Calculated properties

Calculations on Mg₆AuAg (P4/mmm, No. 123) with DFT (LDA) yield a density of states within about 0.4 eV of the Fermi energy of 0.343 states/eV per atom.
With SCAN, we obtain for LiNCO (Cm, No. 8) an electron effective mass of 0.67 m_e.
With rVV10, we obtain for a neutral Cr vacancy in CrPS4 (C2/m) (36-atom cell) a total magnetic moment per cell of 12 μ_B and a largest local magnetic moment (spin contribution) of 2.531 μ_B.
Calculations on a two-dimensional crystal of molybdenum sulfide selenide (C2/m, No. 12) (2 ML) with PET-OMAD-S+D3(BJ) (machine-learned potential) yield a cleavage energy of 0.90 J/m^2.
Calculations on half-Heusler ScAuSn (F-43m) with DFT-PBEsol yield an E_form of -0.83 eV atom⁻¹.
Calculations on a neutral Ge-on-Si antisite (Ge_Si) in Ge₅Si (P2₁, No. 4) (24 atoms per supercell) with DFT-PBEsol yield a mean outward displacement of first-shell atoms from the defect site of 0.036 Å and a maximum change in position of a host atom of 0.038 Å.
Calculations on a neutral O vacancy (V_O) (site 5 of 8) in ordered Hf₀.₂₅Zr₀.₂₅Ti₀.₅O₂ (Pm, No. 6) (24 atoms per supercell) with DFT-PBE yield a mean outward displacement of first-shell atoms from the defect site of 0.028 Å and a maximum change in position of a host atom of 0.195 Å.
Calculations on a substitutional Se impurity at the I site (Se_I) in Sr₂H₃I (P3̄m1, No. 164) (1-in-4 replacement) with DFT-PBE (remark: doubtful) yield a substitution energy of 0.98 eV.
Calculations on a two-dimensional crystal of tungsten sulfoselenide (C2/m, No. 12) (2 ML) with r²SCAN+D3(BJ) yield a cleavage energy of 0.46 J/m^2.
Calculations on a (112̄0) slab of GaAlNAs (P3m1, No. 156) (3.5 Å slab) with DFT-PBEsol yield a valence band maximum below the vacuum level of 5.39 eV.
With DFT (LDA), we obtain for a (112̄0) slab of InGaAlP₃ (P3m1, No. 156) (7.9 Å slab) a calculated bandgap of 1.25 eV.
Calculations on a neutral S vacancy (V_S) (site 4 of 5) in ordered MoS₁.₂₅Te₀.₇₅ (P3m1, No. 156) (36 atoms per supercell) with r²SCAN+D3(BJ) yield a mean outward displacement of first-shell atoms from the defect site of 0.044 Å and a maximum change in position of a host atom of 0.132 Å.
With HSEsol, we obtain for the (001) surface of clinopyroxene MgGeO3 (C2/c) (5.1 Å film) (remark: doubtful: the cells may differ in a second way, such as a distortion that only some of them made, so their differences needn't come from the stated change) a valence band maximum below the vacuum level of 7.66 eV.
With DFT-r2SCAN, we obtain for a substitutional Cd impurity at the Sb site (Cd_Sb) (site 4 of 4) in ordered Ba₀.₅Ca₀.₅Sb₂ (Pm, No. 6) (1-in-16 replacement) a density of states within about 0.4 eV of the Fermi energy of 0.254 states/eV per atom.
Calculations on a (10-11) film of Ni3S2 (about 12 Å thick, with Ga for the outermost Ni) with DFT-PBE yield a density of states within about 0.2 eV of the Fermi energy of 0.466 states/eV per atom.
Calculations on a (110) slab of chalcopyrite copper indium diselenide (I4̄2d, No. 122) (4.1 Å slab) with DFT (LDA) yield an electron affinity of 4.30 eV. Measurements on CuInSe2 (I-42d) find an electron affinity of 4.6 eV.